Computed values

Ca-doped tetragonal (P42/nmc) HfO2 with Ca on 3.12% of cation sites and compensating vacancies on 1.56% of O sites (in-plane lattice fixed to the polar phase's (001) plane at -3% biaxial strain, most stable orientation of this phase, one Hf31CaO63 special quasirandom structure) was studied in HSE06 on r²SCAN+rVV10 geometries (remark: not checked against measurements), where its computed band gap (counting any defect levels) equals 5.7 eV. Within r²SCAN+rVV10, Lu-substituted wurtzite AlN (8.33% cation-site substitution) ((0001) film, biaxial strain ε = -3%, one quasi-random cation arrangement in an Al44Lu4N48 cell) (remark: the same calculation in HSE06 missed its lab check) is found to have a computed band gap (counting any defect levels) of 4.7 eV. Within HSE06 on r²SCAN+rVV10 geometries, HfO2:Gd (Pca2₁, 12.5% cation-site substitution, 3.12% of O sites vacant for charge balance) (stress-free, one SQS (Hf28Gd4O62), homogeneous switching, polar layers become spacers and spacers become polar) (remark: 4f levels left out) is found to have a computed band gap (at the transition state) of 5.5 eV. La-substituted CaTiO3 perovskite (2 La replacing Ca, 1 Ca vacancy, 8-f.u. cell) (lowest-energy configuration found, zero stress, space group Pmm2) was studied in DD-PBE0 on r²SCAN+rVV10 geometries (remark: not checked against measurements), where its computed band gap equals 4.0 eV. Within HSE06 on r²SCAN+rVV10 geometries, rock salt GaN with Zn on 4.17% of the cation sites and Ta on 2.08% of the cation sites (stress-free, one quasi-random Ga45Zn2TaN48 cell) (remark: this method missed its lab check) is found to have a computed band gap (counting any defect levels) of 1.8 eV. Within HSE06 on r²SCAN+rVV10 geometries, antipolar Pbca-HfO2 with 6.25% of the host cations replaced by samarium and 1.56% of the oxygen sites left vacant to compensate (zero external stress, random alloy modelled by one Hf30Sm2O63 SQS) (remark: not checked against measurements; 4f levels left out) is found to have a computed band gap (counting any defect levels) of 5.6 eV. Within HSE06, monoclinic Hf0.5Zr0.5O2 of space group P21/c doped with Al (6.25% of cation sites) and Y (6.25% of cation sites), compensated by vacancies on 3.12% of O sites (zero external stress, random alloy modelled by one Hf14Zr14Al2Y2O62 SQS) (remark: not checked against measurements) is found to have a computed band gap (counting any defect levels) of 5.3 eV. polar orthorhombic (Pca21) ZrO2 with La on 6.25% of the cation sites and compensating vacancies on 1.56% of the O sites, with the dopants filling adjacent cation planes in turn, normal to the polar phase's c axis (stress-free, Zr30La2O63 cell) was studied in r²SCAN+rVV10 (remark: not checked against measurements), where its computed band gap (counting any defect levels) equals 3.9 eV. Within HSE06 on r²SCAN+rVV10 geometries, rocksalt-structured ZnO with substitutional Mg at a cation fraction of 41.7% (zero external stress, random alloy modelled by one Zn28Mg20O48 SQS) (remark: this method missed its lab check) is found to have a computed band gap (counting any defect levels) of 3.8 eV. BaZrO3 with the perovskite structure (R-3c film in (111) orientation, strained +2% along both in-plane directions) was studied in DD-PBE0 on r²SCAN+rVV10 geometries (remark: not checked against measurements), where its computed band gap equals 4.8 eV. Within HSE06, O-deficient orthorhombic Pca2_1 Hf0.5Zr0.5O2 with uncompensated vacancies on 1.56% of the O sites (zero external stress, random alloy modelled by one Hf16Zr16O63 SQS) (remark: not checked against measurements) is found to have a computed band gap (counting any defect levels) of 2.4 eV. Within LDA, HfO2 with the monoclinic P21/c structure, Gd acceptors on 6.25% of the cation sublattice, O-site vacancies (1.56%) providing charge compensation (in-plane lattice fixed to the polar phase's (001) plane at +1% biaxial strain, most stable orientation of this phase, one Hf30Gd2O63 special quasirandom structure) (remark: not checked against measurements; 4f levels left out) is found to have a computed band gap (counting any defect levels) of 3.8 eV. Within optB86b-vdW, a stack of α-In2Se3 (fourfold side down), α-In2Se3 (fourfold side down) and α-In2Se3 (fourfold side up) (bottom to top) in AbBcA BcCaB CbAaC stacking (sites labeled bottom to top, uppercase for anions and lowercase for cations) (remark: not checked against measurements; rough, as the gap is nearly or fully closed; a negative gap means that bands overlap) is found to have a computed band gap of 0.0 eV. Within LDA, Gd-substituted wurtzite AlN (16.7% cation-site substitution) ((0001) film, biaxial strain ε = -1%, one quasi-random cation arrangement in an Al40Gd8N48 cell) (remark: the same calculation in HSE06 missed its lab check; 4f levels left out) is found to have a computed band gap (counting any defect levels) of 3.3 eV. Within HSE06 on r²SCAN+rVV10 geometries, w-Al0.67Sc0.33N with 18.8% Ge and 6.25% compensating vacancies on the cation sublattice (zero external stress, random alloy modelled by one Al20Sc16Ge9N48 SQS) (remark: this method missed its lab check) is found to have a computed band gap (counting any defect levels) of 3.3 eV. the tetragonal P42/nmc phase of ZrO2 with Sc on 6.25% of the cation sublattice, 1.56% of O sites vacant for charge compensation and a further 1.56% vacant without compensation (zero external stress, random alloy modelled by one Zr30Sc2O62 SQS) was studied in HSE06 (remark: not checked against measurements), where its computed band gap (counting any defect levels) equals 2.1 eV.